Calculations on GeSi₂ (No. 119) ([001] axis strained uniaxially by +1%) with GFN1-xTB (tight binding) (remark: without LO-TO splitting) yield a top zone-centre optical mode of 430 cm^-1.
Calculations on RuNiAl₂ (No. 225) with DFT (PBEsol) yield a formation enthalpy of -0.67 eV per atom.